First-principles data

DFT (r2SCAN) gives Ti₁₀Co₂CN₄I₃ in P4̄m2, No. 115 (wavelength: 555, thickness: 200) a yellowness (b*) of 0.0, a chroma of 6, a planar-surface α_s of 55 %, a luminous transmittance in daylight (200 nm film) of 0.00 %, a width of the photon-energy range with indefinite permittivity of 0.00 eV and a 555 nm reflectivity contrast between light polarizations of 3 points. r2SCAN+rVV10 predicts that WTi₂Zr₂Ba₅N₁₀ in P4, No. 75 (wavelength: 1550, thickness: 10) has a yellowness (b*) of -9, a chroma of 10, a planar-surface α_s of 76 %, a luminous transmittance in daylight (10 nm film) of 81 %, a width of the photon-energy range with indefinite permittivity of 0.00 eV and a 1550 nm reflectivity contrast between light polarizations of 50 points. DFT (r2SCAN) gives B19 WIr in Pmma (wavelength: 1000, thickness: 10) a yellowness (b*) of -4, a chroma of 4, a planar-surface α_s of 42 %, a luminous transmittance in daylight (10 nm film) of 19 %, a width of the photon-energy range with indefinite permittivity of 0.00 eV and a 1000 nm reflectivity contrast between light polarizations of 6 points. DFT (r2SCAN) gives Al₃Zr₇N₁₁ (aluminum zirconium nitride) in P31m, No. 157 (wavelength: 555, thickness: 200) a yellowness (b*) of 24, a chroma of 34, a planar-surface α_s of 52 %, a luminous transmittance in daylight (200 nm film) of 1 %, a width of the photon-energy range with indefinite permittivity of 0.00 eV and a 555 nm reflectivity contrast between light polarizations of 19 points.